Simulation summary

Task: estimate the PBE0-D3(BJ) result for gaseous [BMe2Br]2.
Answer: magnitude of the dipole moment 0.08 D, E_HOMO -7.86 eV, theoretical HOMO–LUMO gap 6.93 eV, zero-point energy (ZPE) 408.6 kJ/mol, S⦵(298 K) 512 J/(mol K) and harmonic wavenumber of the most intense infrared absorption 1074 1/cm

Task: estimate the r2SCAN+rVV10 result for NH3 on an a-Al2O3 surface with an OH density of 7.2 nm⁻² (undissociated, 0.90 molecules/nm²) (remark: one small patch, and a learned potential made the glass; the surface is metastable, as it has a lower form).
Answer: Bader charge on the adsorbate (net, positive for electron loss) 0.04 e and E_vac(after adsorption) − E_vac(before adsorption) -0.72 eV

Q: What does transition-state theory on r2SCAN+rVV10 give for one H2O molecule in densified amorphous SiO2 (at one cell's bottleneck, in a ring of 10 Si and 10 O atoms, centred 2.01 Å from the nearest atom of the undisturbed glass, closest contact H to O 1.87 Å) (remark: not checked against measurements; the glass is a bond-switching model; a lower path may be missing; uncertain by an order of magnitude or more; a real film may be far more permeable)?
A: The log10 permeability coefficient (mol m⁻¹ s⁻¹ Pa⁻¹) for that cell at 200 °C, dilute gas is -22.7, the log10 permeability coefficient (mol m⁻¹ s⁻¹ Pa⁻¹) for that cell at 400 °C, dilute gas is -20.6 and the log10 permeability coefficient (mol m⁻¹ s⁻¹ Pa⁻¹) for that cell at 900 °C, dilute gas is -18.4.

Q: What does optB88-vdW//rev-vdW-DF2 give for the reaction N2H4* → 2 NH2* on Mo(110) precovered with 8.0 O per nm² (1.12 nm² cell) (remark: the same calculation in rev-vdW-DF2 missed its lab check on clean surfaces' barriers; any barrier to entering the layer is left out)?
A: The saddle-point energy with respect to the gaseous reactant is -1.24 eV.

Task: estimate the G0W0 from r2SCAN + r2SCAN relaxation energies result for interstitial Mo in Ta3N5 (Cmcm) (remark: a lower state may be missing; less sure for a partly filled d or f shell; an unsure finite-size correction; a charge may not be stable; not converged with the cell's size; not checked against measurements).
Answer: transition level ε(5+/6+) measured from the VBM 0.59 eV

Q: What does ωB97M-V/SMD//B3LYP-D4 give for the aqueous cleavage of the Si-O bond of Si(OH)3-OSiH3 (a cluster model of SiO2) by water (helped by acetic acid) (3 further explicit waters, etchant at 1 mol/L, an alternative to the lowest path found, associative path) (remark: this method missed its lab check)?
A: The activation free energy at 25 °C (largest rise from the reactants or any earlier minimum) is 80.5 kJ/mol.

Q: What does r2SCAN + Landauer transport give for B in an interstitial site of the Σ3 (111)[1-10] symmetric tilt boundary of CsCl-type NiAl (GB solute coverage = 7.04 atoms nm⁻²) (remark: this method missed its lab check on pure metals' clean boundaries; the solute changed the boundary's structure; may not be converged)?
A: The RA_doped − RA_clean is 0.448 fΩ m², the RA product is 1.15 fΩ m², the mean electron reflectivity is 55.3 % and the G/A (Landauer) is 0.4823 ×10¹⁵ S/m².

Task: estimate the PBEsol on r2SCAN geometries result for Al on Zr's site (3.4 Å into the monoclinic ZrO2(010) from the electrode's outer plane; nearest its centre are Al at 0.0 Å, O at 1.7 Å and O at 1.8 Å) in a stack of m-ZrO2(010) with TiN(001) top and bottom electrodes and 5.5 additional O atoms per nm² (remark: atoms' shifts narrowly missed their lab check; one small model of the interface; includes a wider rearrangement of the stack; atoms move off their sites).
Answer: defect-induced Ti 2p core-level binding-energy shift without final-state effects, for an individual atom 3.1 Å from the defect centre -0.15 eV, defect-induced Zr 3d core-level binding-energy shift without final-state effects, for an individual atom 3.1 Å from the defect centre 0.18 eV, defect-induced O 1s core-level binding-energy shift without final-state effects, for an individual atom 3.2 Å from the defect centre 0.18 eV, defect-induced Zr 3d core-level binding-energy shift without final-state effects, for an individual atom 3.3 Å from the defect centre -0.10 eV, initial-state ΔBE(O 1s) due to the defect (single atom, lower ΔBE of 2 site types 3.3 Å from defect center) -0.12 eV and initial-state ΔBE(O 1s) due to the defect (single atom, higher ΔBE of 2 site types 3.3 Å from defect center) 0.02 eV

Q: What does transition-state theory on rev-vdW-DF2//r2SCAN+rVV10 give for the reaction O-H* + O-AlMe(OiPr)* → (O)2Al(OiPr)* + CH4 (later ligand exchange; following O-H* + AlMe2(OiPr) → O-AlMe(OiPr)* + CH4; the grafted Al is bonded to two O of the surface) on amorphous InGaZnO4 with 6.9 OH per nm² (1.16 nm² cell) (remark: r2SCAN+rVV10 missed its lab check on barriers; one patch of a glass that a learned potential made)?
A: The log k (base 10, s⁻¹), 100 °C is -14.9, the log k (base 10, s⁻¹), 200 °C is -9.1, the log k (base 10, s⁻¹), 300 °C is -5.4 and the log k (base 10, s⁻¹), 400 °C is -2.7.

Task: estimate the r²SCAN result for the Al vacancy on Al/Lu-terminated C15 Al2Lu(110) (ideal cut, lowest-energy termination) (remark: not checked against measurements; its lowest form is Al vacancy plus Al on Lu's site plus Lu on Al's site; a lower path may exist; uses lower magnetic states in which it wasn't relaxed; a lower electronic state may exist; this ideal face wouldn't be stable in equilibrium).
Answer: Vineyard hopping prefactor ν across [-110] 26 THz and modulus of the imaginary normal-mode frequency at the saddle-point configuration, across [-110] 2.4 THz

Task: estimate the r²SCAN result for Ca/Si co-substituted AlN in the layered hexagonal phase, kept flat, with cation-site fractions of 8.33% and 8.33%, respectively (on a wurtzite-phase (0001) template at +2% epitaxial strain, single quasirandom Al40Ca4Si4N48 supercell) (remark: not checked against measurements).
Answer: energy relative to the wurtzite film 328.6 meV per formula unit

Q: What does RPBE//r2SCAN+rVV10 give for trimethoxy(phenyl)silane adsorbed on bare W(110) (1.13 nm² cell) (remark: not checked against measurements; crowded by its periodic images)?
A: The molecular ΔE_ads (negative for binding) is -1.18 eV.

Task: estimate the GGA-PBEsol result for Ni grain-boundary diffusion in fcc Ag along the Σ5 (310)[001] symmetric tilt boundary (remark: the same calculation in r2SCAN missed its lab check).
Answer: energy of the segregated solute minus that at its most stable site in bulk Ag -0.28 eV

Q: What does DFT-LDA give for Mg:HfO2 in the antipolar Pbca phase, 3.12 cation% Mg, with compensating V_O on 1.56% of O sites (0% biaxial strain relative to the polar phase's (001) plane, lowest-energy orientation for this phase, one Hf31MgO63 SQS cell) (remark: not checked against measurements)?
A: The energy difference from the polar Pca2_1 film, E − E_film(Pca2_1) is -14.0 meV per formula unit.

Q: What does r2SCAN+rVV10//rev-vdW-DF2 give for the reaction SiCl3N(CH3)2* → SiCl2N(CH3)2* + Cl* on Si-terminated C54-TiSi2(111) (remark: not checked against measurements)?
A: The ΔE of reaction with adsorbates at infinite separation is -0.76 eV.

Q: What does r2SCAN + transition-state theory with r2SCAN vibrations give for Si_Ir-V_Ir pair in iridium monosilicide (No. 62) (remark: this method missed its lab check on diffusion in compounds; the perfect crystal would probably distort at 0 K; a lower path may exist; the crystal distorts easily, so it may depend on the cell)?
A: The base-10 logarithm of the b-axis defect diffusivity in cm²/s at 300 °C is -24.9.

Task: estimate the HSE06-D3(BJ)//r2SCAN+rVV10 with a CCSD(T) cluster correction result for the etch step H(g) → H (on the site's own Si), with the surface's Si-Si (the named bond) parted, which frees SiH2(OH)2 (the first reaction of H• near the Si-Si back bond of (*Si)SiH(OH)2) on Si(111) covered by 1 ML H (one per top Si atom) (1.15 nm² surface cell) (remark: this method missed its lab check on barriers; another bond may react more easily; its electronic state is in doubt; semilocal DFT tends to lower or remove radicals' barriers).
Answer: reverse activation energy 1.61 eV

Q: What does HSE give for Cl vacancy in freestanding monolayer BiOCl (remark: one charge is never the lowest in HSE06 (negative U); such values missed their lab check)?
A: The transition level ε(0/1+) measured from the VBM is 3.56 eV, the transition level ε(0/1+) measured down from the CBM is 0.21 eV, the (+1/0) transition level referenced to vacuum is -4.61 eV, the transition level ε(1-/0) measured from the VBM is 3.19 eV, the transition level ε(1-/0) measured down from the CBM is 0.58 eV and the (0/-1) transition level referenced to vacuum is -4.99 eV.

Q: What does r2SCAN+rVV10//rev-vdW-DF2 give for SiH3Cl* on Si-terminated NiSi2(111) (remark: the same calculation in rev-vdW-DF2 missed its lab check on binding energies)?
A: The harmonic Gibbs free energy of adsorption at 10 Pa and 200 °C is 0.78 eV, the harmonic Gibbs free energy of adsorption at 10 Pa and 300 °C is 0.99 eV and the harmonic Gibbs free energy of adsorption at 10 Pa and 400 °C is 1.20 eV.

Task: estimate the r2SCAN+rVV10 result for the etch step *Zn + *OH + HCl(g) → *Zn-Cl + H2O(g) (HCl turning OH into H2O) on hydroxylated wurtzite ZnO(0001), with 5.6 bridging OH per nm² (1.08 nm² surface cell) (remark: not checked against measurements; no saddle was found; the polar slab has an unscreened field).
Answer: forward activation energy, relative to the initial state (IS) 0.00 eV and effective activation energy E_a,eff (largest uphill climb from any state to a later one, desorption included) 1.10 eV

Q: What does ωB97X-D3(BJ) give for gaseous TiBr2⁺ (doublet, cation of: titanium dibromide)?
A: The central atom–ligand distance d(Ti–Br) is 2.263 Å and the Br–Ti–Br angle is 122 degrees.

Task: estimate the B3LYP-D4/C-PCM with 12 explicit outer waters result for the aqueous [Co(SO4)(H2O)5] complex (octahedral, quartet, ligand bound by 1 sulfuryl O; ligand, in any protonation state: sulfate).
Answer: mean bond length from Co to the ligand's sulfuryl O 2.111 Å, average Co–O distance to the coordinated water molecules 2.140 Å, count of donated hydrogen bonds to outer-sphere water 7 and count of accepted hydrogen bonds from outer-sphere water 9

Task: estimate the HSE06 on r2SCAN+rVV10 geometries result for Ce-doped t-ZrO2 (P42/nmc, 6.25% Ce on cation sites) (+1% biaxial strain relative to the polar phase's (001) plane, lowest-energy orientation for this phase, one Zr30Ce2O64 SQS cell) (remark: not checked against measurements).
Answer: theoretical band-gap energy (counting any defect levels) 4.16 eV

Task: estimate the r²SCAN result for the Σ5 (310)[001] symmetric tilt coincidence-site-lattice boundary in CsCl-type RhAl with Rh occupying the Al site (substituting on the most open Al site, one antisite atom per 0.84 nm²) (remark: not checked against measurements).
Answer: E_seg relative to a substitutional site in bulk RhAl (negative if bound) -0.91 eV